Task: estimate the DFT-PBE result for Sr2Mn2O5 (P4/mmm) (no spin).
Answer: calculated band gap 0.00 eV

Task: estimate the DFT-PBE result for orthorhombic InGa3Sb4 (Amm2).
Answer: shear modulus (Hill average) 24.70 GPa, Young's modulus (Hill average) 61.95 GPa, Poisson's ratio (Hill average) 0.254, Vickers hardness (empirical estimate) 3.730 GPa, longitudinal speed of sound in a polycrystal 3.752 km/s and transverse speed of sound in a polycrystal 2.154 km/s

Task: estimate the DFT (r2SCAN) result for trigonal HgZnTe2 (P3m1) (under biaxial strain of +1.5% in the (0001) plane, other dimensions fixed).
Answer: calculated band gap 0.20 eV

Task: estimate the DFT (r2SCAN) result for Sc4Al3N7 (R-3m) (-2% biaxial strain in the (0001) plane).
Answer: strain normal to the (0001) plane 0.685 %